{"formula": "reaction Ti(N(CH3)2)(NH3)* → Ti(HN(CH3)2)(NH2)* on N/Ti-terminated TiN(100)", "xc": "rev-vdW-DF2", "N–H distance in the transition state, breaking bond [Å]": 1.30, "transition-state N–H distance for the bond being formed [Å]": 1.34, "transition-state imaginary-mode wavenumber with immobile slab atoms, sign dropped [cm^-1]": 1307, "net Bader charge of the adsorbate at the transition state [e]": 0.51, "zero-point energy contribution to the forward activation barrier [eV]": -0.16}
{"formula": "low-cristobalite SiO₂ (101) facet terminated by single silanols at 4.9/nm²", "case": "C atom (in C8H13HfO; bonded to 3 C and Hf) of the adsorbed product of the step O-H* + Hf(MeCp)2Me(OMe) → O-Hf(MeCp)Me(OMe)* + MeCpH, coverage = 0.61/nm2", "xc": "r2SCAN on r2SCAN+rVV10 geometries", "remark": "the product may have lower forms", "ground-state Bader charge of C [e]": -0.13, "final-state Bader charge of C, including the core-hole charge [e]": -1.27, "extra electrons in the adsorbate's Bader volumes with the core hole relative to the ground state (overestimate of charge transfer)": 0.10}
{"formula": "non-crystalline Ga-Zn oxide of metal composition Ga:Zn = 1:1", "case": "O atom (of a hydroxyl; neighbours Zn at 1.95 Å (which has 3 O), Zn at 1.98 Å (4 O), Zn at 2.26 Å (5 O); H at 0.975 Å; 0.98 Å from the defect) at an O vacancy holding two H (charge +2; as one H on metal and a hydroxyl; the missing O was bonded to 2 Ga and 1 Zn; nearest metals Ga at 1.7 Å, Ga at 2.1 Å, Zn at 2.2 Å, Zn at 3.3 Å and Zn at 3.5 Å)", "xc": "r²SCAN", "remark": "not checked against measurements; a learned potential made the glass; without the cell's charged background, about 0.2 eV higher per unit of positive charge; with the core hole its sign may differ", "initial-state O 1s core-level shift (CLS) from the mean O binding energy in the defect-free film [eV]": 0.62, "O 1s BE shift (initial state only, same atom, defective minus pristine) [eV]": 0.43}
{"formula": "Y–Sn pair (neutral atoms, isolated)", "case": "lowest-lying state found, measured from the free-atom dissociation limit", "xc": "scalar-relativistic Hartree-Fock", "remark": "not checked against measurements", "interaction potential at an internuclear distance of 0.7 Å [eV]": 987.0, "interaction potential at an internuclear distance of 0.8 Å [eV]": 593.0, "interaction potential at an internuclear distance of 0.9 Å [eV]": 367.6, "interaction potential at an internuclear distance of 1 Å [eV]": 238.0, "interaction potential at an internuclear distance of 1.1 Å [eV]": 159.8, "interaction potential at an internuclear distance of 1.2 Å [eV]": 109.7}
{"formula": "a free-standing (011) film of 12 cation layers cut from polar orthorhombic (Pca21) Hf0.5Zr0.5O2", "case": "polar axis c, Hf and Zr in alternate planes, with 3 H2O taken up on each face and 1 × (H⁺ taken off on the positive face and H⁺ added on the negative face) per 37 Å² cell", "xc": "r2SCAN+rVV10", "remark": "not checked against measurements", "ratio of mid-film to bulk polar displacement along the bulk polar direction [%]": 104, "magnitude of the in-plane cation off-centering relative to the anions at the slab center [Å]": 0.204, "polar displacement of cations relative to anions at the film center, toward the positive surface [Å]": 0.219}
{"formula": "wurtzite CoO(0001) with 5.7 bridging OH per nm² (a model of native cobalt oxide)", "case": "reaction MoCl5 → MoCl4* + Cl* at a full inhibitor layer of acetic acid (bound by AcOH + OH* → C2H3O2* + H2O; 5.7 per nm²), less one molecule per cell,, lateral cell area 1.40 nm², under 10 Pa of gas", "xc": "transition-state theory on optB88-vdW//r2SCAN+rVV10", "remark": "not checked against measurements; from a constrained structure, not a true saddle; in the adsorbed product the ligand only bridges to the surface; its electronic state is in doubt; other bonds change too; the rate leaves out the wait in a deeper state, so may be far too fast; the top may be a constrained point on the way into the layer; this method nearly closes the oxide's gap; with estimated vibrations", "lg(k_rev/s⁻¹), T = 400 °C": -2.2}
{"formula": "rutile SnO₂", "case": "point defect P_Sn, q = +1", "xc": "r²SCAN", "P displacement from the ideal lattice site [Å]": 0.00}
{"formula": "plasma-free ALD of Mo metal on Mo(110) with MoCl₄ and cyclohexa-1,3-diene", "case": "doses: 10 Pa for 2 s then 100 Pa for 10 s, with 5 s purges, chd: 1,3-cyclohexadiene", "xc": "a mean-field microkinetic model on optB88-vdW//rev-vdW-DF2 (worse than guessing on published processes)", "remark": "this model missed its lab check; no growth of Mo, with solid MoCl2 favoured; that may be false, as this functional puts deposition too far uphill", "net growth per cycle (GPC) of Mo at 100 °C [atoms/nm²]": 0.00, "net growth per cycle (GPC) of Mo at 400 °C [atoms/nm²]": 0.00}
{"formula": "wurtzite AlN co-doped with Zn (8.33% of cation sites) and Hf (8.33% of cation sites)", "case": "(0001) film, biaxial strain ε = +2%, one quasi-random cation arrangement in an Al₄₀Zn₄Hf₄N₄₈ cell", "xc": "PBEsol", "remark": "not checked against measurements", "a-axis length [Å]": 3.232, "lattice parameter c [Å]": 4.929}
{"formula": "RuO2 adsorbed on Ru(0001) precovered with 5.9 I per nm²", "case": "1.02 nm² cell", "xc": "rev-vdW-DF2", "shortest bond from adsorbate Ru to surface Ru [Å]": 2.48, "minimum adsorbate–surface O–Ru distance [Å]": 1.91, "longest intra-adsorbate Ru-O bond length [Å]": 1.90}
{"formula": "HiPr-amd adsorbed on Cu(111)", "case": "HiPr-amd: N,N'-diisopropylacetamidine", "xc": "detailed balance with unit sticking on optB88-vdW//rev-vdW-DF2", "remark": "the same calculation in rev-vdW-DF2 missed its lab check on binding energies", "log10 of the rate constant for desorption in s⁻¹ at 200 °C": 5.8, "log10 of the rate constant for desorption in s⁻¹ at 300 °C": 8.0, "log10 of the rate constant for desorption in s⁻¹ at 400 °C": 9.5}
{"formula": "clean (101̄0) surface of GaN", "case": "reaction SiH4(g) → SiH3* + H* (dissociative adsorption; SiH3 goes to the N atom and H to the Ga atom) at two bonded surface atoms (bare Ga and bare N), in-plane supercell area 1.32 nm²", "xc": "r2SCAN+rVV10", "ZPE correction to the activation barrier, relative to the adsorbed state [eV]": 0.01, "ZPE correction to the transition state energy, referenced to the separated reactants [eV]": 0.06, "change in zero-point energy on adsorption, before reaction [eV]": 0.05, "ZPE contribution to the overall reaction energy, from the separated reactants to the product [eV]": 0.07}
{"formula": "Si–N bond rupture in the Si(OSiH₃)₂(NH₂)-NHSiH₃ cluster model of silicon oxynitride on reaction with H2O in aqueous medium", "case": "associative route in pure H₂O, 3 explicit waters in addition to the reactants", "xc": "ωB97M-V/SMD//B3LYP-D4", "remark": "this method missed its lab check", "ΔE_elec of the reactant complex vs. separated reactants [kJ mol⁻¹]": -33.1, "E_el(TS1) − E_el(separated reactants) for Si–O bond formation with 3 H transfers [kJ mol⁻¹]": 21.6, "electronic energy ΔE of the first intermediate (an adduct) with the separated reactants as zero [kJ mol⁻¹]": -78.5, "electronic energy of the second transition state (2 hydrogen transfers) with respect to the isolated reactants [kJ mol⁻¹]": -10.2, "electronic energy of the second reaction intermediate (adduct) measured from the reactants at infinite separation [kJ mol⁻¹]": -37.8, "electronic energy change from the separated reactants to transition state 3 (Si-N bond dissociation) [kJ mol⁻¹]": -33.9}
{"formula": "gas-phase reaction Ti(SMe)4 → Ti(SMe)3 + SMe", "xc": "r2SCAN-D4//PBE0-D3(BJ)", "remark": "not checked against measurements", "BDE at 298 K [kJ mol⁻¹]": 304.1}
{"formula": "antipolar orthorhombic (Pbca) ZrO2 with Y on 12.5% of the cation sites and compensating vacancies on 3.12% of the O sites, with the dopants filling adjacent cation planes in turn, normal to the polar phase's a axis", "case": "Zr₂₈Y₄O₆₂ supercell, zero stress", "xc": "r2SCAN+rVV10", "mean atomic charge of Y from Bader analysis [e]": 2.24, "mean atomic charge of Zr from Bader analysis [e]": 2.68, "mean atomic charge of O from Bader analysis [e]": -1.36}
{"formula": "C₂H₆_ad → 2 CH₃_ad on Al/Rh-terminated RhAl(110)", "xc": "rev-vdW-DF2", "transition-state C–C bond length for the bond being broken [Å]": 1.93, "transition-state imaginary-mode wavenumber with immobile slab atoms, sign dropped [cm^-1]": 563, "net Bader charge of the adsorbate at the transition state [e]": -0.12, "zero-point energy contribution to the forward activation barrier [eV]": -0.15}
{"formula": "gas-phase reaction BCl2(NiPr2) → BCl2(NHiPr) + propene", "xc": "transition-state theory on ωB97M-V//PBE0-D3(BJ)", "remark": "not checked against measurements", "log10 of the high-pressure-limit unimolecular rate constant k∞ in s⁻¹ at 200 °C": -20.3, "log10 of the high-pressure-limit unimolecular rate constant k∞ in s⁻¹ at 300 °C": -14.3, "log10 of the high-pressure-limit unimolecular rate constant k∞ in s⁻¹ at 400 °C": -10.0}
{"formula": "m-HfO₂", "case": "point defect V_O, charge -2, spin 1, on the O site with 4 Hf at a mean 2.20 Å, about C1 symmetry, nucleus: Hf with 6 O at 2.05 to 2.29 Å, 3.3 Å from the atom with the most spin", "xc": "HSE06", "remark": "hardly checked against measurements for such a metal; the ground state is unsure; the orbital term is left out, and may be large; the isotropic part lacks core polarization", "Hf-177 isotropic HFCC [MHz]": -5.27, "axial hyperfine constant b of hafnium-177 with A∥ = a + 2b [MHz]": -1.54}
{"formula": "SiCl₂N(C(CH₃)(NCH(CH₃)₂))(CH(CH₃)₂)* → iPr-amd* + SiCl₂* on the Ni/Si-terminated NiSi(111) surface", "case": "iPr-amd: N,N'-diisopropylacetamidinate", "xc": "harmonic transition-state theory on optB88-vdW//rev-vdW-DF2", "remark": "the same calculation in rev-vdW-DF2 missed its lab check on barriers", "log10 k_fwd (s⁻¹) at 200 °C": 2.1, "log10 k_fwd (s⁻¹) at 300 °C": 4.0, "log10 k_fwd (s⁻¹) at 400 °C": 5.2, "log10 k_b (s⁻¹ per site, unit coverages) at 300 °C": -1.7}
{"formula": "dissociative attachment process e + MnH(CO)₂ → H⁻ + Mn(CO)₂ in the gas phase", "xc": "r2SCAN-D4//ωB97X-D3(BJ)", "remark": "not checked against measurements; a ground state's spin is unsure", "reaction threshold energy from thermochemistry at 0 K [eV]": 1.27}
{"formula": "aqueous [B(H2PO4)(OH)2(H2O)]", "case": "tetrahedral, singlet, ligand bound by 1 phosphoryl O, protonated at phosphoryl O ×2; ligand, in any protonation state: phosphate", "xc": "ωB97M-V/SMD//B3LYP-D4 with 12 explicit outer waters", "summed IAO partial charge of the outer waters [e]": 0.26}
{"formula": "H₃O⁺-promoted hydrolysis of the Si–N bond of the Si3N4 model cluster Si(NHSiH₃)F₂-NHSiH₃ in water", "case": "3 additional explicit water molecules, 1 M etchant, associative mechanism", "xc": "r2SCAN-D4/SMD//B3LYP-D4", "remark": "this method missed its lab check; in ωB97M-V/SMD it lies below a neighboring minimum, so is no barrier from that side", "G_rel of the 2nd TS (H transfer, 25 °C, reference: reactants at infinite separation) [kJ mol⁻¹]": 11.4}
{"formula": "wurtzite AlN in which Hf replaces 2.08% of the cations and C replaces 2.08% of the anions", "case": "0 GPa, Al₄₇HfCN₄₇ quasirandom supercell, single configuration, one polar domain", "xc": "LDA", "remark": "not checked against measurements", "elastic stiffness C11 [GPa]": 388, "elastic stiffness C12 [GPa]": 147, "elastic stiffness C13 [GPa]": 114, "elastic stiffness C33 [GPa]": 355, "elastic stiffness C44 [GPa]": 116}
{"formula": "gas-phase reaction SeMe(OSiMe3) → SeMe + OSiMe3", "xc": "CCSD(T)//PBE0-D3(BJ)", "remark": "not checked against measurements", "BDE at 298 K [kJ mol⁻¹]": 277.8}